Calculations on the gas-phase reaction RuCp(SiH3)(CO)2 → RuCp(SiH3)(CO) + CO with a collision-limit estimate on CCSD(T)//PBE0-D3(BJ) (remark: not checked against measurements) yield a log10 of an upper bound on the high-pressure rate constant in s⁻¹ at 200 °C of -1.5, a log10 of an upper bound on the high-pressure rate constant in s⁻¹ at 300 °C of 2.0 and a log10 of an upper bound on the high-pressure rate constant in s⁻¹ at 400 °C of 4.4.
Calculations on the gas-phase reaction Mo(EtCp)(CO)2(NO) → Mo(EtCp)(CO)(NO) + CO with a collision-limit estimate on CCSD(T)//PBE0-D3(BJ) (remark: not checked against measurements) yield a log10 of an upper bound on the high-pressure rate constant in s⁻¹ at 200 °C of -4.4, a log10 of an upper bound on the high-pressure rate constant in s⁻¹ at 300 °C of -0.5 and a log10 of an upper bound on the high-pressure rate constant in s⁻¹ at 400 °C of 2.2.
With a collision-limit estimate on ωB97M(2)//PBE0-D3(BJ), we obtain for the gas-phase reaction Ti(OMe)3(OtBu) → Ti(OMe)2(OtBu) + OMe (remark: not checked against measurements) a log10 of an upper bound on the high-pressure rate constant in s⁻¹ at 200 °C of -23.7, a log10 of an upper bound on the high-pressure rate constant in s⁻¹ at 300 °C of -16.1 and a log10 of an upper bound on the high-pressure rate constant in s⁻¹ at 400 °C of -10.7.
With a collision-limit estimate on PBE0-D3(BJ), we obtain for the gas-phase reaction NbCl5(OH2) → NbCl5 + H2O (remark: not checked against measurements) a log10 of an upper bound on the high-pressure rate constant in s⁻¹ at 200 °C of 10.1, a log10 of an upper bound on the high-pressure rate constant in s⁻¹ at 300 °C of 11.1 and a log10 of an upper bound on the high-pressure rate constant in s⁻¹ at 400 °C of 11.9.
Calculations on the gas-phase reaction W(CO)5(PMe3) → W(CO)5 + PMe3 with a collision-limit estimate on ωB97M-V//PBE0-D3(BJ) (remark: not checked against measurements) yield a log10 of an upper bound on the high-pressure rate constant in s⁻¹ at 200 °C of -5.9, a log10 of an upper bound on the high-pressure rate constant in s⁻¹ at 300 °C of -1.6 and a log10 of an upper bound on the high-pressure rate constant in s⁻¹ at 400 °C of 1.3.
Calculations on the gas-phase reaction AlMe2(OtBu) → AlMe(OtBu) + Me with a collision-limit estimate on ωB97M(2)//PBE0-D3(BJ) (remark: not checked against measurements) yield a log10 of an upper bound on the high-pressure rate constant in s⁻¹ at 200 °C of -20.5, a log10 of an upper bound on the high-pressure rate constant in s⁻¹ at 300 °C of -13.7 and a log10 of an upper bound on the high-pressure rate constant in s⁻¹ at 400 °C of -9.0.
Calculations on the gas-phase reaction W(NMe2)6 → W(NMe2)5 + NMe2 with a collision-limit estimate on PBE0-D3(BJ) (remark: not checked against measurements) yield a log10 of an upper bound on the high-pressure rate constant in s⁻¹ at 200 °C of -2.5, a log10 of an upper bound on the high-pressure rate constant in s⁻¹ at 300 °C of 1.7 and a log10 of an upper bound on the high-pressure rate constant in s⁻¹ at 400 °C of 4.6.
With a collision-limit estimate on PBE0-D3(BJ), we obtain for the gas-phase reaction Pd(MeCp)(allyl) → Pd(MeCp) + allyl (remark: not checked against measurements) a log10 of an upper bound on the high-pressure rate constant in s⁻¹ at 200 °C of -11.7, a log10 of an upper bound on the high-pressure rate constant in s⁻¹ at 300 °C of -6.1 and a log10 of an upper bound on the high-pressure rate constant in s⁻¹ at 400 °C of -2.2.
Calculations on the gas-phase reaction SnH3(CF3) → SnH3 + CF3 with a collision-limit estimate on ωB97M(2)//PBE0-D3(BJ) (remark: not checked against measurements) yield a log10 of an upper bound on the high-pressure rate constant in s⁻¹ at 200 °C of -12.6, a log10 of an upper bound on the high-pressure rate constant in s⁻¹ at 300 °C of -7.3 and a log10 of an upper bound on the high-pressure rate constant in s⁻¹ at 400 °C of -3.5.
With a collision-limit estimate on ωB97M(2)//PBE0-D3(BJ), we obtain for the gas-phase reaction Cu(dmamp) → Cu + dmamp (dmamp: 1-dimethylamino-2-methyl-2-propoxo) (remark: not checked against measurements) a log10 of an upper bound on the high-pressure rate constant in s⁻¹ at 200 °C of -18.6, a log10 of an upper bound on the high-pressure rate constant in s⁻¹ at 300 °C of -12.3 and a log10 of an upper bound on the high-pressure rate constant in s⁻¹ at 400 °C of -7.9.
With a collision-limit estimate on ωB97M(2)//PBE0-D3(BJ), we obtain for the gas-phase reaction Rh(acac)(C4H6) → Rh(acac) + butadiene (C4H6: butadiene, acac: acetylacetonato) (remark: not checked against measurements; a ground state's spin is unsure) a log10 of an upper bound on the high-pressure rate constant in s⁻¹ at 200 °C of -16.8, a log10 of an upper bound on the high-pressure rate constant in s⁻¹ at 300 °C of -10.4 and a log10 of an upper bound on the high-pressure rate constant in s⁻¹ at 400 °C of -5.9.
With a collision-limit estimate on r²SCAN-D4//PBE0-D3(BJ), we obtain for the gas-phase reaction MnCp(vtms)(CO)2 → MnCp(vtms)(CO) + CO (vtms: vinyltrimethylsilane) (remark: not checked against measurements; the functionals disagree widely) a log10 of an upper bound on the high-pressure rate constant in s⁻¹ at 200 °C of -0.6, a log10 of an upper bound on the high-pressure rate constant in s⁻¹ at 300 °C of 2.8 and a log10 of an upper bound on the high-pressure rate constant in s⁻¹ at 400 °C of 5.2.
With a collision-limit estimate on CCSD(T)//PBE0-D3(BJ), we obtain for the gas-phase reaction TePh2 → TePh + Ph (remark: not checked against measurements) a log10 of an upper bound on the high-pressure rate constant in s⁻¹ at 200 °C of -10.7, a log10 of an upper bound on the high-pressure rate constant in s⁻¹ at 300 °C of -5.5 and a log10 of an upper bound on the high-pressure rate constant in s⁻¹ at 400 °C of -1.9.
With a collision-limit estimate on CCSD(T)//PBE0-D3(BJ), we obtain for the gas-phase reaction NbI4 → NbI3 + I (remark: not checked against measurements) a log10 of an upper bound on the high-pressure rate constant in s⁻¹ at 200 °C of -12.6, a log10 of an upper bound on the high-pressure rate constant in s⁻¹ at 300 °C of -7.3 and a log10 of an upper bound on the high-pressure rate constant in s⁻¹ at 400 °C of -3.6.
With a collision-limit estimate on CCSD(T)//PBE0-D3(BJ), we obtain for the gas-phase reaction [AlMe2(OiPr)]2 → 2 AlMe2(OiPr) (remark: not checked against measurements) a log10 of an upper bound on the high-pressure rate constant in s⁻¹ at 200 °C of -7.1, a log10 of an upper bound on the high-pressure rate constant in s⁻¹ at 300 °C of -2.3 and a log10 of an upper bound on the high-pressure rate constant in s⁻¹ at 400 °C of 1.0.
With a collision-limit estimate on ωB97M(2)//PBE0-D3(BJ), we obtain for the gas-phase reaction TiCl3(NH2) → TiCl3 + NH2 (remark: not checked against measurements) a log10 of an upper bound on the high-pressure rate constant in s⁻¹ at 200 °C of -19.6, a log10 of an upper bound on the high-pressure rate constant in s⁻¹ at 300 °C of -13.2 and a log10 of an upper bound on the high-pressure rate constant in s⁻¹ at 400 °C of -8.7.
Calculations on the gas-phase reaction YCl3(thf) → YCl3 + THF (thf: tetrahydrofuran) with a collision-limit estimate on CCSD(T)//PBE0-D3(BJ) (remark: not checked against measurements) yield a log10 of an upper bound on the high-pressure rate constant in s⁻¹ at 200 °C of 0.2, a log10 of an upper bound on the high-pressure rate constant in s⁻¹ at 300 °C of 3.3 and a log10 of an upper bound on the high-pressure rate constant in s⁻¹ at 400 °C of 5.4.
With a collision-limit estimate on r²SCAN-D4//PBE0-D3(BJ), we obtain for the gas-phase reaction SbI → Sb + I (remark: not checked against measurements) a log10 of an upper bound on the high-pressure rate constant in s⁻¹ at 200 °C of -8.8, a log10 of an upper bound on the high-pressure rate constant in s⁻¹ at 300 °C of -4.8 and a log10 of an upper bound on the high-pressure rate constant in s⁻¹ at 400 °C of -2.0.
With a collision-limit estimate on ωB97M-V//PBE0-D3(BJ), we obtain for the gas-phase reaction [LuBr3]2 → 2 LuBr3 (remark: not checked against measurements) a log10 of an upper bound on the high-pressure rate constant in s⁻¹ at 200 °C of -4.3, a log10 of an upper bound on the high-pressure rate constant in s⁻¹ at 300 °C of -0.2 and a log10 of an upper bound on the high-pressure rate constant in s⁻¹ at 400 °C of 2.6.
With a collision-limit estimate on ωB97M(2)//PBE0-D3(BJ), we obtain for the gas-phase reaction [InMe2(vinyl)]2 → 2 InMe2(vinyl) (remark: not checked against measurements) a log10 of an upper bound on the high-pressure rate constant in s⁻¹ at 200 °C of 10.2, a log10 of an upper bound on the high-pressure rate constant in s⁻¹ at 300 °C of 11.8 and a log10 of an upper bound on the high-pressure rate constant in s⁻¹ at 400 °C of 12.9.
Calculations on the gas-phase reaction BMe2(dmae) → BMe2 + dmae (dmae: 2-dimethylaminoethoxo) with a collision-limit estimate on PBE0-D3(BJ) (remark: not checked against measurements) yield a log10 of an upper bound on the high-pressure rate constant in s⁻¹ at 200 °C of -38.2, a log10 of an upper bound on the high-pressure rate constant in s⁻¹ at 300 °C of -27.7 and a log10 of an upper bound on the high-pressure rate constant in s⁻¹ at 400 °C of -20.4.
Calculations on the gas-phase reaction BiH2(NCO) → BiH2 + NCO with a collision-limit estimate on CCSD(T)//PBE0-D3(BJ) (remark: not checked against measurements) yield a log10 of an upper bound on the high-pressure rate constant in s⁻¹ at 200 °C of -13.1, a log10 of an upper bound on the high-pressure rate constant in s⁻¹ at 300 °C of -7.7 and a log10 of an upper bound on the high-pressure rate constant in s⁻¹ at 400 °C of -4.0.
With a collision-limit estimate on ωB97M(2)//PBE0-D3(BJ), we obtain for the gas-phase reaction Fe(iPr-amd)2 → Fe(iPr-amd) + iPr-amd (iPr-amd: N,N'-diisopropylacetamidinato) (remark: not checked against measurements; a ground state's spin is unsure) a log10 of an upper bound on the high-pressure rate constant in s⁻¹ at 200 °C of -25.6, a log10 of an upper bound on the high-pressure rate constant in s⁻¹ at 300 °C of -17.4 and a log10 of an upper bound on the high-pressure rate constant in s⁻¹ at 400 °C of -11.6.
With a collision-limit estimate on PBE0-D3(BJ), we obtain for the gas-phase reaction Sn(acnac)2 → Sn(acnac) + acnac (acnac: 4-methylamino-3-penten-2-onato) (remark: not checked against measurements) a log10 of an upper bound on the high-pressure rate constant in s⁻¹ at 200 °C of -11.9, a log10 of an upper bound on the high-pressure rate constant in s⁻¹ at 300 °C of -6.0 and a log10 of an upper bound on the high-pressure rate constant in s⁻¹ at 400 °C of -1.9.